a HfO2(001) thin-film capacitor (polar Pca21 phase, NiO2-terminated LaNiO3(001) electrodes, short-circuited) (8 cation planes thick, cubic perovskite LaNiO3 strained to fit the film, abrupt single-domain model, polarization counted from cubic fluorite, at the interface that the polarization points away from) was studied in r2SCAN+rVV10 (remark: not checked against measurements; the electrode is strained by up to 6.6%; an electrode reconstructed), where its interplanar distance from the film's interfacial cation layer to the nearest electrode plane equals 2.56 Å, its buckling of the first electrode layer equals 1.04 Å, its total Bader charge in the interface-side half of the electrode slab equals -1.21 e/nm², its mean QTAIM charge of the outermost O atoms in the film equals -1.03 e and its Δz_max of the film's O beyond its outermost cations equals 0.93 Å. The removal of one surface atom as GeO(g) on (2×1)-reconstructed Si0.5Ge0.5(100) surface with every dimer atom capped by a single Cl, after adsorbing 13.1 × 10¹⁴ O atoms/cm² (lateral cell area of 1.23 nm²) was studied in r2SCAN+rVV10 (remark: not checked against measurements; a rebuilt layer, which a real surface needn't reach; an upper bound; one random arrangement of the alloy), where its lowest removal energy found among the sites, with any ligands supplied by the surface equals 4.56 eV. A N–vacancy defect pair (N_Si–V_Si) in diamond cubic elemental silicon [Fd-3m, #227] (net spin moment: 1 μB for charge 0, 0 μB for charge -1) was studied in HISS (remark: the spin is unsure; such barriers missed their lab check, and real ones can be far lower), where its classical barrier for electron capture at charge state 0 (configuration-coordinate diagram) equals 0.01 eV and its Marcus activation energy for electron capture by the defect in charge state 0 equals 0.00 eV. The reaction [C4H9O3P]H* + RuO4 → [C4H9O3P]ORuO2(OH)* at a full inhibitor layer of butylphosphonic acid (bound by BuPO3H2 → PC4H10O3* + ½ H2; 5.6 per nm²) on TiN (100), bare (lateral cell area: 1.78 nm²) was studied in r2SCAN+rVV10 (remark: not checked against measurements; an unconfirmed saddle; its electronic state is in doubt; the adsorbed precursor is ionized, so this holds only at about one per cell), where its reaction barrier from the adsorbed state equals 1.46 eV. the reaction BH3* → BH2* + H* on Rh(111) precovered with 4.0 Cl per nm² (1.01 nm² cell) was studied in optB88-vdW//rev-vdW-DF2 (remark: not checked against measurements), where its reaction energy with each species adsorbed separately equals 0.01 eV. one He atom on free-standing graphene with a divacancy whose 4 rim atoms are replaced by O was studied in HSE06-D3(BJ) on r2SCAN+rVV10 geometries (remark: r2SCAN+rVV10 missed its lab check on the few such cases measured), where its ΔE_ads in the physisorption well (negative when bound) equals -0.023 eV. Within HSE06, dangling bond on a silicon atom with two Si and one O nearest neighbors, in the vicinity of the SiO2/Si(001) interface (distance from interface 1 into the Si: 1.3 Å) (remark: one site in one model) is found to have a M_tot (spin) for charge state -1 of 0.00 μ_B, a shortest interatomic distance from the Si atom to a bonded neighbour, O, charge state -1 of 1.701 Å and an intrinsic atomic orbital charge, Si atom, q = -1 of 0.23 e. Within HSE06, a vacancy on the Si sublattice in hafnon (hafnium(IV) silicate) (charge +1, spin 3/2, about Cs symmetry, nucleus: Hf with 8 O at 2.11 to 2.22 Å, 4.63 Å from the atom with the most spin) (remark: this charge is never the stable one; a lower, rearranged state exists; the state is in doubt; the ground state is unsure; the isotropic part lacks core polarization) is found to have an isotropic component of the ¹⁷⁷Hf hyperfine tensor of -5.50 MHz and a ¹⁷⁷Hf anisotropic hyperfine parameter b (A∥ = a + 2b) of -0.27 MHz. a free pair of neutral neon and rhenium atoms (lowest state found, head-on (180° c.m. scattering), c.m. energies) was studied in scalar-relativistic ωB97M-V (remark: not checked against measurements; lacks spin-orbit coupling, which matters here), where its turning-point distance for a collision energy of 1 eV equals 2.195 Å, its turning-point distance for a collision energy of 3 eV equals 1.841 Å, its turning-point distance for a collision energy of 10 eV equals 1.503 Å, its turning-point distance for a collision energy of 30 eV equals 1.233 Å and its turning-point distance for a collision energy of 100 eV equals 0.950 Å. Within HSE06, a Ge-for-In substitution in rhombohedral IGZO (ZnInGaO4) [R3m, #160] (ordered model, q = +1) (remark: its small supercell probably lowers the symmetry) is found to have a minimum principal value of the onsite force-constant tensor Φii of the germanium atom of 17.2 eV/Å², an intermediate principal value of the onsite force-constant tensor Φii of the germanium atom of 23.3 eV/Å² and a largest eigenvalue of the on-site force-constant matrix of Ge of 23.3 eV/Å². Within HSE06 on r2SCAN geometries, Bi-doped SiGe (F-43m, 3.7×10²⁰ cm⁻³, 1.56% of Si sites substituted) (non-SOC calculation, ordered alloy host at its undoped r2SCAN lattice constants, periodic neutral impurity array) (remark: not checked against measurements) is found to have a height of the Fermi level above the conduction band bottom of 0.137 eV. An In atom (in C2H6In; bonded to 2 C, and to 2 Si and 2 Ti of the surface) of reacted InMe3 (split into C2H6In (on Si and Ti) and CH3 (on Si)) on pristine C54 TiSi2(001) (at a coverage of 0.64/nm²) was studied in r2SCAN ΔSCF on r2SCAN+rVV10 geometries (remark: its lab check passed, but had no case like this; the thin slab distorts; the surface is metastable, as it has a lower form; its calibration, in a metal, may not carry over; other products may be lower), where its In 3d5/2 binding energy (referenced to the Fermi level, calibrated to one measured line) equals 444.13 eV. the reaction CH3N* → CH3* + N* on W(110) was studied in optB88-vdW//rev-vdW-DF2 (remark: the same calculation in rev-vdW-DF2 missed its lab check), where its forward barrier Ea,fwd, referenced to the adsorbed reactant equals 1.60 eV. V_Si in the C core of the 90° basal-plane Shockley partial dislocation in hexagonal carborundum (SiC) [P63mc, #186] (4H polytype, Burgers vector 1/3⟨1-100⟩, line along ⟨11-20⟩, glide plane (0001), core structure: glide set, with the single-period reconstruction, one defect per 12.3 Å of line) was studied in HSE06 on r2SCAN geometries (remark: the same calculation in r2SCAN missed its lab check in Si; may include the metastable core's own relaxation; a neighbour fills the vacancy at the core or in the bulk), where its defect–dislocation binding energy at EF = EV + 0.51 eV, positive for attraction equals 3.05 eV and its defect–dislocation binding energy at EF = EV + 2.61 eV, positive for attraction equals 3.18 eV. Within DLPNO-CCSD(T)/CBS//B3LYP-D4 plus ωB97M-V/SMD solvation, Si(OH)F2-OSiH3 + NH4⁺/F⁻ (aqueous Si–O cleavage, SiO2 cluster model) (associative reaction path, 1 M etchant as a preformed complex, 3 added explicit waters) (remark: this method missed its lab check) is found to have a maximum Gibbs energy rise from the reactants or any minimum to a later transition state at 25 °C of 73.5 kJ mol⁻¹ and a base-10 logarithm of the per-bond Eyring rate in s⁻¹ at 25 °C and a pre-associated etchant concentration of 1 mol L⁻¹ of -0.1. the antipolar Pbca phase of ZrO2 with 12.5% of the cations replaced by Al, another 6.25% by Ge and 3.12% of the O atoms removed for charge compensation (unstressed, disorder represented by a single Zr26Al4Ge2O62 quasirandom cell) was studied in r2SCAN+rVV10, where its cell volume per cation equals 32.91 Å3.